[ωB97M-V//r²SCAN+rVV10] solid ScF₃ (Pm-3m), etch reaction ScF3(s) + HNMe2(g) → ScF2(NMe2)(g) + HF(g) (remark: only r2SCAN+rVV10 has a lab check's verdict): ΔE_overall per atom removed = 5.03 eV
[r²SCAN+rVV10] Si-doped tetragonal Hf₀.₅Zr₀.₅O₂ (P42/nmc) with 12.5% of the cation sites substituted, zero pressure, one Hf₁₄Zr₁₄Si₄O₆₄ SQS (remark: the tetragonal cell is distorted, and is tetragonal only on average): average effective coordination number of Si = 4.2, mean bond length around Si = 1.680 Å, average effective coordination number of Hf = 6.5, mean bond length around Hf = 2.126 Å, average effective coordination number of Zr = 6.2, mean bond length around Zr = 2.127 Å
[RPBE ΔSCF on r²SCAN+rVV10 geometries] (0001) surface of ruthenium with every fcc hollow occupied by one hydrogen atom, C atom (in CHOS; bonded to H, O and S) of reacted COS (turned into CHOS (with H from the slab, on Ru)), surface coverage 0.99 nm⁻² (remark: not checked against measurements; other products may be lower): C 1s core-electron binding energy shift (ΔCEBE) from the C with bonded neighbours O and S in COS vapour, once the pre-adsorption work function is added to the surface value = -4.26 eV
[HSE06 on r²SCAN geometries] amorphous In-Ga-Zn-O (In:Ga:Zn = 1:2:1), In atom (neighbours O at 2.09, 2.13, 2.15, 2.21, 2.28 and 2.41 Å; nearest metal Ga at 3.15 Å; 5.06 Å from the defect) at an O vacancy (charge +1; the missing O was bonded to 2 Ga and 1 Zn; nearest metals Ga at 1.7 Å, Zn at 2.0 Å, Ga at 2.6 Å, Zn at 3.4 Å and Ga at 3.5 Å) (remark: not checked against measurements; a learned potential made the glass; this method's Ga and In couplings were 30 to 70% too small in two measured radicals; the isotropic part lacks core polarization; this form is never the stable one in HSE06): isotropic part of the ¹¹⁵In hyperfine tensor = 38.9 MHz, smallest-magnitude principal value of the ¹¹⁵In hyperfine tensor = 37.0 MHz, principal ¹¹⁵In hyperfine coupling constant of intermediate magnitude = 37.2 MHz, ¹¹⁵In HFCC (largest-magnitude principal component) = 42.5 MHz
[harmonic transition-state theory on RPBE//rev-vdW-DF2] the reaction CH3CHC(O)CHCHCCH* + O* → CH2CHC(O)CHCHCCH* + OH* on Mo(110): log10(k_f/s⁻¹) at 200 °C, per site at unit coverages = -2.7, log10(k_f/s⁻¹) at 300 °C, per site at unit coverages = -0.1, log10(k_f/s⁻¹) at 400 °C, per site at unit coverages = 1.8, log10 of the reverse rate constant in s⁻¹ at 300 °C, per site at unit coverages = 6.4
[ωB97M-V/C-PCM//B3LYP-D4] HF-mediated Si–Ge bond scission in the SiGe model cluster SiH(GeH₃)(SiH₃)-GeH₃ in water, with 3 extra explicit water molecules and 1 M etchant, via an associative route (remark: this method missed its lab check; ωB97M-V's barriers for Ge and SiGe are far above those from measured etch rates): Gibbs energy of activation at 25 °C taken as the largest increase from the reactants or any preceding minimum = 119.5 kJ mol⁻¹, log10 of the Eyring rate constant per bond (s⁻¹) at 25 °C and 1 M etchant = -8.1
[PBEsol on r²SCAN geometries] SiC (F-43m), slip by 1/2[1-10] on (111), in the shuffle set, with 2×10²⁰ free holes per cm³ (remark: not checked against measurements): unstable SFE with both in-plane and out-of-plane relaxation = 3326 mJ/m²
[ωB97M-V//ωB97X-D3(BJ)] the gas-phase dissociation CF3CO⁻ → CF3⁻ + CO, parent molecule: trifluoroacetyl radical (remark: not checked against measurements): E_diss at 0 K = 0.04 eV
[r²SCAN+rVV10 on rescaled rev-vdW-DF2 geometries] N-terminated ε-TaN(101̄1) with one Ta atom 0.6 Å below the surface replaced by F, F moves off-site on relaxation (remark: the same calculation in rev-vdW-DF2 missed its lab check on pure metals; metastable, as the impurity lies over 1 eV lower away from the site; reference state: metastable, as a structure with a displaced host atom lies lower): ΔE_seg (this site minus the equivalent site at 3.7 Å depth) = -3.37 eV
[optB88-vdW//rev-vdW-DF2] HMe-amd adsorbed on Al-terminated θ-CuAl2(001), HMe-amd: N,N'-dimethylacetamidine (remark: the same calculation in rev-vdW-DF2 missed its lab check on binding energies): free energy of adsorption with harmonic vibrational contributions at 200 °C and 10 Pa = -0.67 eV, free energy of adsorption with harmonic vibrational contributions at 300 °C and 10 Pa = -0.35 eV, free energy of adsorption with harmonic vibrational contributions at 400 °C and 10 Pa = -0.03 eV
[r²SCAN with a full core hole] underdense amorphous InGaZnO₄ of density 5.24 g/cm³, O atom (of a hydroxyl; neighbours Ga at 2.02 Å (which has 5 O), In at 2.06 Å (5 O); H at 0.981 Å; 0.98 Å from the defect) at interstitial H (charge +1; as a hydroxyl; nearest metals Ga at 2.5 Å, Ga at 2.6 Å, Zn at 2.6 Å, In at 2.7 Å and Ga at 2.9 Å), broadened by 1 eV, energy scale aligned to the experimental peak of ZnO (remark: such values missed their lab check; a learned potential made the glass): onset energy of the oxygen K-edge NEXAFS spectrum at the 0.25 Mb level = 532.68 eV, O K-edge XAS centroid (528–548 eV) = 539.75 eV, O K-edge XAS peak position (only peak) = 540.0 eV
[ωB97M-V/C-PCM//B3LYP-D4] HCl + GeH(OH)(GeH₃)₂ → H₂O + GeHCl(GeH₃)₂ (in water), un-ionized molecules at 1 M in pure water, without explicit solvation (remark: checked against only a few measurements): free-energy change ΔG from reactants to products at 25 °C = -51.6 kJ mol⁻¹